Computed values

We ran AM05 on a (110)-oriented anatase hafnium oxide surface (space group I41/amd, #141) (7.1 Å slab) and found that its IP is 5.77 eV.
We ran LAK on a sheet of ZrV2O6H2 (space group P-3m1) (2 layers) and found that its IP is 8.11 eV.
When a (110)-oriented NaAgO surface (space group I4/mmm, #139) (6.6 Å slab) is calculated with DFT (PBEsol), the IP is 3.98 eV.
When a 2D sheet of GaB3N3As (space group Cm, #8) (1-layer-thick film) is calculated with DFT-LDA (remark: doubtful), the IP is 3.63 eV.
When a (010)-oriented NaCoF4 surface (space group Cmmm, #65) (7.1 Å slab) is calculated with PBEsol+U, the IP is 8.62 eV.
We ran DFT (PBE) on a (11-20)-oriented InAl2N3 surface (space group P3m1, #156) (8.1 Å slab) and found that its IP is 5.14 eV.
When a 2D sheet of ordered W0.5Mo0.5Se2 (space group Pm, #6) (4-layer slab) is calculated with r2SCAN+rVV10 (remark: doubtful), the IP is 5.17 eV.
When a 2D sheet of HfTiS2Se2 is calculated with AM05, the IP is 5.54 eV.
We ran DFT (PBE) on a (010)-oriented InGaS3 surface (space group Cm, #8) (3.8 Å slab) and found that its IP is 6.20 eV.
When a (11-20) film of GaAlSbBi (about 9 Å thick (on the ordered crystal's own axes)) is calculated with PBE+D3(BJ), the IP is 4.44 eV.
We ran HSE06@PBE on a (100)-oriented In2GaP3 surface (space group Imm2, #44) (4.0 Å slab) and found that its IP is 5.83 eV.
When a (001)-oriented cubic ruthenium diselenide surface (11.9 Å slab) is calculated with DFT (PBEsol), the IP is 5.02 eV.
When a (11-20)-oriented InBNAs surface (space group R3m, #160) (6.9 Å slab) is calculated with DFT (PBEsol), the IP is 4.75 eV.
We ran PBE+D3(BJ) on a 2D sheet of bulk Janus 3R-MoSSe (1-layer-thick film) (remark: doubtful) and found that its IP is 6.01 eV.
When a (10-10)-oriented wurtzite Si0.5Ge0.5 surface (space group P63mc, #186) (H-passivated thin film, t = 10.2 Å) is calculated with HSE06@PBE, the IP is 4.78 eV.
We ran DFT (PBE) on a (11-20)-oriented Mg2CdZnO4 surface (space group R3m, #160) (7.8 Å slab) and found that its IP is 5.81 eV.